Computed values

Formula & Functional & Remark & Volumetric mass density of the gate dielectric [g/cc] & Electronic dielectric constant of the gate insulator \\
\hline
amorphous La0.6Sc0.4O1.5 on SiGe & r2SCAN & a learned potential made the glass; this method failed its lab check & 5.268 & 4.148 \\
Ta0.8Mg0.2O2.2 in contact with GaN & r2SCAN & a learned potential made the glass & 6.544 & 3.766 \\
Lu0.7Zr0.3O1.65 in contact with 4H-SiC & r2SCAN & a learned potential made the glass & 8.096 & 3.914 \\
amorphous Ta0.7In0.3O2.2 on GaN & r2SCAN & a learned potential made the glass & 6.714 & 3.794 \\
Mg0.6Al0.4O1.2 in contact with 3C-SiC & r2SCAN & a learned potential made the glass; this method failed its lab check & 2.823 & 2.707 \\
Si0.7Be0.3O1.7 in contact with ML MoS2 & r2SCAN & a learned potential made the glass; this method failed its lab check & 2.247 & 2.228 \\
AlLuO3 in contact with GaSb & r2SCAN & a learned potential made the glass; this method failed its lab check & 6.543 & 3.216 \\
amorphous Ca0.6Si0.4O1.4 on monolayer WSe2 & r2SCAN & a learned potential made the glass; this method failed its lab check & 2.735 & 2.666 \\
La2Si2O7 in contact with ML WSe2 & r2SCAN & a learned potential made the glass; this method failed its lab check & 4.480 & 3.163 \\
Al0.6Y0.4O1.5 in contact with Si & r2SCAN & a learned potential made the glass; this method failed its lab check & 3.874 & 3.138 \\
HfO2 in contact with InGaP2 & r2SCAN & a learned potential made the glass; this method failed its lab check & 8.912 & 4.128 \\
Dy0.8Hf0.2O1.6 in contact with 4H-SiC & r2SCAN & a learned potential made the glass & 8.537 & 3.921 \\
Lu2O3 in contact with InP & r2SCAN & a learned potential made the glass; this method failed its lab check & 9.266 & 3.665 \\
GaYO3 in contact with Si & r2SCAN & a learned potential made the glass; this method failed its lab check & 4.961 & 3.523 \\
Ga0.9Al0.1O0.91N0.39 in contact with Si & r2SCAN & a learned potential made the glass; this method failed its lab check & 4.763 & 3.871 \\
Al0.6Ti0.4O1.7 in contact with GaN & r2SCAN & a learned potential made the glass & 3.096 & 3.406 \\
SiO1.71N0.19 in contact with ML MoS2 & r2SCAN & a learned potential made the glass; this method failed its lab check & 2.292 & 2.270 \\
amorphous Ta0.9Al0.1O2.4 on GaAs & r2SCAN & a learned potential made the glass; this method failed its lab check & 6.533 & 3.785 \\
Y2Zn2O5 in contact with GaN & r2SCAN & a learned potential made the glass & 5.144 & 3.824 \\
ZrxHf1−xO2 (x = 0.6) in contact with Si & r2SCAN & a learned potential made the glass; this method failed its lab check & 6.857 & 4.459 \\
La0.7Sc0.3O1.5 in contact with InGaAs2 & r2SCAN & a learned potential made the glass; this method failed its lab check & 5.447 & 4.137 \\
B0.7Sr0.3O1.35 in contact with 4H-SiC & r2SCAN & a learned potential made the glass & 2.665 & 2.302 \\
Ga0.7Nb0.3O1.8 in contact with Si & r2SCAN & a learned potential made the glass; this method failed its lab check & 4.280 & 3.360 \\
amorphous Si0.9La0.1O1.19N0.51 on GaN & r2SCAN & a learned potential made the glass & 2.870 & 2.821 \\